First-principles data

A 2D sheet of SnSSe (bilayer, parallel stacking, S over Se) was studied in PBE+D3(BJ) (remark: doubtful), where its IP equals 5.65 eV.
A 2D sheet of In₂SeS was studied in PBE+D3(BJ) (remark: doubtful), where its IP equals 6.29 eV.
A sheet of Ga2SeS (two layers, parallel, Se over Ga) was studied in PBE+D3(BJ) (remark: doubtful), where its IP equals 5.97 eV.
Within r2SCAN, a sheet of PtSe2 (two layers, turned 180°, Se over a deeper Se) (remark: doubtful) is found to have an IP of 5.17 eV.
Within HSE06, a 2D sheet of MoSeTe (bilayer, parallel stacking, Se over Te) (remark: doubtful) is found to have an IP of 4.52 eV.
A 2D sheet of Bi₂MnTe₄ (bilayer, 180° twist, Te on top of Te) was studied in r²SCAN+rVV10, where its IP equals 4.86 eV.
A 2D sheet of PtO₂ (platinic oxide) was studied in PBE+D3(BJ), where its IP equals 7.00 eV.
A 2D sheet of CdCl₂ (cadmium dichloride) (two stacked monolayers, same orientation, chlorine above deeper-lying chlorine) was studied in PBE+D3(BJ), where its IP equals 7.96 eV.
Within PBE0@PBE, a sheet of HfSSe (two layers, parallel, S over Hf) (remark: doubtful) is found to have an IP of 6.55 eV.
A 2D sheet of CdF₂ (cadmium difluoride) (2L, parallel orientation, F eclipsing F) was studied in LDA, where its IP equals 9.18 eV.
A 2D sheet of PbSe (lead monoselenide) (bilayer, 180° twist, Pb on top of Pb) was studied in HSE06@PBE (remark: doubtful), where its IP equals 6.34 eV.
A sheet of GeSe (two layers, parallel, Ge over Ge) was studied in HSE06@PBE (remark: doubtful), where its IP equals 5.98 eV.
Within r²SCAN+rVV10, a 2D sheet of Bi₂PbTe₄ is found to have an IP of 5.63 eV.
A sheet of SnS2 (two layers, parallel, S over Sn) was studied in r²SCAN+D3(BJ), where its IP equals 7.05 eV.
Within PBE+D3(BJ), a 2D sheet of GaInTe₂ (remark: doubtful) is found to have an IP of 5.26 eV.
Within r²SCAN+D3(BJ), a 2D sheet of MgI₂ (magnesium diiodide) (2L, parallel orientation, I eclipsing I) is found to have an IP of 6.65 eV.
Within PBE, a 2D sheet of WSSe (two monolayers stacked with a 180° twist, sulfur over hollow sites) (remark: doubtful) is found to have an IP of 4.27 eV.
A 2D sheet of InS (indium(II) sulfide) was studied in RPBE, where its IP equals 6.34 eV.
A 2D sheet of BiSnSbS₄ (double layer, interlayer rotation 180°, S over a subsurface S site) was studied in PBE0@PBE (remark: doubtful), where its IP equals 6.31 eV.
A 2D sheet of MoTe₂ (molybdenum(IV) telluride) (180°-twisted bilayer, Te-on-Mo stacking) was studied in LDA, where its IP equals 4.94 eV.
Within r²SCAN+D3(BJ), a 2D sheet of GaS (gallium monosulfide) is found to have an IP of 6.46 eV.
A 2D sheet of BSb (boron antimonide) (bilayer, parallel stacking, Sb over B) was studied in HSE06 (remark: doubtful), where its IP equals 4.90 eV.
A 2D sheet of WS₂ (tungsten(IV) sulfide) (2L, parallel orientation, S eclipsing S) was studied in PBE, where its IP equals 5.35 eV.
Within HSE06, a 2D sheet of MoS₂ (moly disulfide) is found to have an IP of 6.36 eV.